DFT results

| Crystal | Case | Method | Remark | Calculated gamma-point energy gap of the simulation cell before exposure to the molecule [eV] | Calculated zone-centre energy gap of the cell before the neighbouring molecule reacts [eV] | Calculated zone-centre energy gap of the cell at the product geometry [eV] |
|---|---|---|---|---|---|---|
| a-SiCN:H (39 at.% H, Si$_{36}$N$_{22}$C$_{28}$H$_{54}$) | reaction Si-N + H2O → Si-OH + H-N of one molecule with one Si-N bond, local environment of one bond selected as typical: 1.72 Å long, 3 N and 1 C on the attacked Si, 1 H and 2 Si on the outgoing N, whose other bonds lie at 118° and 128° to it | PBE0-D3(BJ) on r2SCAN+rVV10 geometries | the glass is a bond-switching model | 5.67 | 5.64 | 5.67 |